DFT results

Calculations on isolated Sb atom on a suspended pristine 1T-PtSe2 monolayer with r²SCAN+rVV10 (remark: this method missed its lab check; may not be converged) yield a relative energy of the permeation transition state (reference: isolated atom) of 1.17 eV and an energy relative to bulk Sb at the transition state for passing through of 3.96 eV.